compound & space group & system & functional & remark & result \\
\hline
MgSrSbH & P3m1 & - & GGA-PBEsol & - & CBM effective mass 0.26 m0 \\
CaS$_{2}$ (calcium disulphide) & Immm & on the lattice of BaS2 & B3PW91 & - & calculated E$_{g}$ (direct) 3.374 eV \\
Na$_{2}$CsAs & R$\bar{3}$m & - & r²SCAN & - & formation energy from the elements -0.49 eV atom⁻¹ \\
4H-carborundum & - & -3.6% biaxial strain in the (0001) plane, other dimensions held & GGA-PBEsol & - & energy relative to the unstrained structure 56.21 meV per atom; mean in-plane stress σ$_{∥}$ (positive = tensile) -25.77 GPa \\
Li2AgBiI6 & R3 & - & GGA-PBEsol & - & volume per atom 33.3 Å^3/atom \\
NiIr$_{4}$ & R$\bar{3}$m & - & rev-vdW-DF2 & - & DOS near E$_{F}$ (about ±0.2 eV) 1.191 states/eV per atom \\
Mg2Sc2Ni & I4/mmm & +2% biaxial strain in the (001) plane & rSCAN & - & DOS near E$_{F}$ (about ±0.2 eV) 0.507 states/eV per atom \\
Au$_{4}$AgSr$_{2}$Sb$_{3}$ & P$\bar{4}$m2 & - & GGA-PBEsol & - & lowest ω$_{opt}$(Γ) (< 0 if imaginary) -34.87 cm⁻¹ \\
MnSi$_{2}$ (manganese disilicide) & P6$_{2}$22 & - & r²SCAN & without LO-TO splitting & highest phonon wavenumber at q = 0 (without LO–TO splitting) 477 cm⁻¹ \\
Ca2MgZnGa4Al2 & C222 & - & PET-MAD-S 1.6 (machine-learned potential) & - & G$_{VRH}$ 36.82 GPa; E$_{VRH}$ 91.20 GPa; frequency of the highest optical mode at Γ in the computed cell 315.6 cm⁻¹; energy relative to the composition-weighted average of CaMgGa$_{2}$Al and CaZnGa$_{2}$Al in their I$\bar{4}$m2 forms 4.881 meV per atom; ν$_{VRH}$ 0.238; longitudinal acoustic velocity (polycrystalline average) 5.073 km/s \\
NbW & Amm2 & - & HSE & doubtful & DOS near E$_{F}$ (about ±0.2 eV) 0.677 states/eV per atom \\
InLu$_{7}$O$_{12}$ & Pm & on the lattice of Sc7InO12 & GGA-PBEsol & without LO-TO splitting & highest phonon wavenumber at q = 0 (without LO–TO splitting) 715 cm⁻¹ \\
Ni2CuIn & P4/mmm & - & SCAN & - & formation energy from the elements -0.04 eV atom⁻¹ \\
Cu$_{3}$S$_{2}$ & R32 & on the lattice of Pd3S2 & r²SCAN & - & mean NN distance 2.396 Å; mean distance between the copper site and the 8 closest atoms 2.620 Å \\
PbCa$_{2}$SrSe$_{4}$ & P2/m & - & AM05 & - & calculated bandgap 2.15 eV \\
HgMoN2 & P63mc, no. 186 & - & GGA-PBEsol & - & lowest ω$_{opt}$(Γ) (< 0 if imaginary) -41.95 cm⁻¹ \\
GaCoBa$_{2}$ & R3m & +1% uniaxial strain along [11-20], other dimensions held & PET-OMat-S (machine-learned potential) & without LO-TO splitting & highest phonon wavenumber at q = 0 (without LO–TO splitting) 172 cm⁻¹ \\
VSi & P2$_{1}$3 & - & HSE & - & DOS near E$_{F}$ (about ±0.2 eV) 0.319 states/eV per atom \\
GeSb$_{2}$Se$_{4}$ & R$\bar{3}$m & -2.25% uniaxial strain along [0001] & r²SCAN+rVV10 & - & average strain perpendicular to the loading direction 0.445 % \\
Zn$_{2}$CdO$_{3}$ & Cmc2$_{1}$ & - & GGA-PBEsol & - & formation energy from the elements -1.30 eV atom⁻¹ \\
PbSr$_{3}$Se$_{4}$ & P4/mmm & - & GGA-PBEsol & - & CBM effective mass 0.17 m0 \\
Mo2SSe2Te & P3m1 & - & rVV10 & - & volume per atom 21.5 Å^3/atom \\
GaAl3BAs5 & R3m & -2.25% biaxial strain in the (0001) plane & GFN1-xTB (tight binding) & - & volume per atom 19.8 Å^3/atom \\
YRb$_{3}$I$_{6}$ & R$\bar{3}$ & - & GGA-PBEsol & without LO-TO splitting & highest phonon wavenumber at q = 0 (without LO–TO splitting) 158 cm⁻¹ \\